{"compound": "HF-induced splitting of Ga(OH)2(H2O)-NHGa(OH)2(H2O) (GaN model cluster) at its Ga–N bond under aqueous conditions", "system": "explicit solvation by 3 further H2O, 1 mol dm⁻³ etchant, mechanism in which the metal first coordinates the new ligand", "method": "ωB97M-V/SMD//B3LYP-D4", "remark": "this method missed its lab check; the metal has fewer neighbors than in many solids, so may react far more easily than its film; the metal may hold too few waters; ωB97M-V's barriers on metals are below measured ones; forms with a further bridge, which can be much lower, were left out", "activation free energy at 25 °C (largest rise from the reactants or any earlier minimum) [kJ mol⁻¹]": 53.2, "decadic logarithm of the Eyring–Polanyi rate per bond in s⁻¹ at 25 °C with etchant at 1 mol dm⁻³": 3.5}
{"compound": "Si-O bond-breaking step in wet etching of low-k SiCOH (modeled by the Si(CH3)(OH)2-OSi(OH)3 cluster) by aqueous HF2⁻", "system": "explicit solvation by 3 further H2O, 1 mol dm⁻³ etchant, associative mechanism as an alternative to the lowest route found", "method": "LC-ωPBE-D3(BJ)/SMD//B3LYP-D4", "remark": "this method missed its lab check", "activation free energy at 25 °C (largest rise from the reactants or any earlier minimum) [kJ mol⁻¹]": 64.7}
{"compound": "the aqueous cleavage of the Ge-O bond of Ge(OH)3-OGeH3 (a cluster model of GeO2) by HF with H3O⁺", "system": "3 further explicit waters, etchant at 1 mol/L, its parts already together, a second alternative to the lowest path found, associative path", "method": "PBE0-D3(BJ)/SMD//B3LYP-D4", "remark": "this method missed its lab check", "activation free energy at 25 °C (largest rise from the reactants or any earlier minimum) [kJ mol⁻¹]": 41.4}
{"compound": "the aqueous cleavage of the Si-N bond of SiF3-NH2 (a cluster model of silicon nitride) by HF with H3O⁺", "system": "3 further explicit waters, etchant at 1 mol/L, its parts already together, an alternative to the lowest path found, associative path", "method": "ωB97M-V/SMD//B3LYP-D4", "remark": "this method missed its lab check; ωB97M-V's Si-N barriers are far below those from measured etch rates", "activation free energy at 25 °C (largest rise from the reactants or any earlier minimum) [kJ mol⁻¹]": 73.7}
{"compound": "aqueous-phase scission of the tin–oxygen bond in Sn(OH)3-OSn(OH)3 (a molecular model for SnO2) by the H2PO4⁻ ion", "system": "explicit solvation by 3 further H2O, 1 mol dm⁻³ etchant, mechanism in which the metal first coordinates the new ligand", "method": "r²SCAN-D4/SMD//B3LYP-D4", "remark": "this method missed its lab check; the metal has fewer neighbors than in many solids, so may react far more easily than its film; the metal may hold too few waters; ωB97M-V's barriers on metals are below measured ones; forms with a further bridge, which can be much lower, were left out", "activation free energy at 25 °C (largest rise from the reactants or any earlier minimum) [kJ mol⁻¹]": 39.6, "decadic logarithm of the Eyring–Polanyi rate per bond in s⁻¹ at 25 °C with etchant at 1 mol dm⁻³": 5.9}
{"compound": "Si-O bond-breaking step in wet etching of low-k SiCOH (modeled by the Si(CH3)3-OSiH3 cluster) by aqueous H2F3⁻", "system": "1 M etchant, +3 explicit H2O, direct reaction, no adduct formed", "method": "r²SCAN-D4/SMD//B3LYP-D4", "remark": "this method missed its lab check", "activation free energy at 25 °C (largest rise from the reactants or any earlier minimum) [kJ mol⁻¹]": 80.4, "decadic logarithm of the Eyring–Polanyi rate per bond in s⁻¹ at 25 °C with etchant at 1 mol dm⁻³": -1.3}
{"compound": "aqueous cleavage of the Si-O bond of Si(C2H5)(OH)2-OSiH3 (a cluster model of a low-k film or a silane's monolayer) by HF with H3O⁺", "system": "3 more waters included explicitly, 1 mol dm⁻³ etchant with its components already associated, proceeds associatively", "method": "ωB97M-V/C-PCM//B3LYP-D4", "remark": "this method missed its lab check", "activation free energy at 25 °C (largest rise from the reactants or any earlier minimum) [kJ mol⁻¹]": 62.8, "log₁₀(k_TST/s⁻¹) per bond (25 °C, [preassociated etchant] = 1 M)": 1.8}
{"compound": "Al–N bond cleavage in Al(OH)2(H2O)-NHAl(OH)2(H2O) (a cluster model of AlN) by HF together with H3O⁺ in aqueous solution", "system": "3 extra explicit H2O, [preassociated etchant] = 1 M, via initial coordination of the entering group to the metal", "method": "ωB97M-V/SMD//B3LYP-D4", "remark": "this method missed its lab check; the metal has fewer neighbors than in many solids, so may react far more easily than its film; the metal may hold too few waters; ωB97M-V's barriers on metals are below measured ones; forms with a further bridge, which can be much lower, were left out", "activation free energy at 25 °C (largest rise from the reactants or any earlier minimum) [kJ mol⁻¹]": 77.0, "log₁₀(k_TST/s⁻¹) per bond (25 °C, [preassociated etchant] = 1 M)": -0.7}